{"formula": "CaAu₂Zn₂Ga₂", "sg": "No. 166", "xc": "optB88-vdW", "D(E) averaged from about 0.4 eV below to about 0.4 eV above EF [states/eV per atom]": 0.364}
{"formula": "Ti₇RhAl₄C₄", "sg": "No. 164", "case": "intermediate pair", "xc": "MS-PBEl", "D(E) averaged from about 0.4 eV below to about 0.4 eV above EF [states/eV per atom]": 0.441}
{"formula": "Ti₂CSb", "sg": "No. 166", "xc": "DFT-HSE06", "D(E) averaged from about 0.4 eV below to about 0.4 eV above EF [states/eV per atom]": 0.632}
{"formula": "Sb₂S₂Te", "sg": "No. 166", "case": "2D sheet, N = 2 layers", "xc": "PBEsol+D3", "cleavage energy Ecl [J/m2]": 0.56}
{"formula": "Sc₃Co₂Pd", "sg": "No. 123", "xc": "SevenNet-0 (machine-learned potential)", "bulk modulus B [GPa]": 132}
{"formula": "FePt₂", "sg": "No. 141", "case": "(001) slab, 5.7 Å thick", "xc": "DFT-PBEsol", "magnetic moment per atom [Bohr magnetons per atom]": 1.33}
{"formula": "CsKCa₂Sb₂", "sg": "No. 99", "xc": "HSEsol", "average electron effective mass [m_0]": 0.24}
{"formula": "LaPd₆Cu₆", "sg": "No. 12", "case": "Vac(Pd)⁰ center (site 1 of 3), calculated in a cell of 26 atoms", "xc": "DFT-HSE06", "D(E) averaged from about 0.4 eV below to about 0.4 eV above EF [states/eV per atom]": 0.248}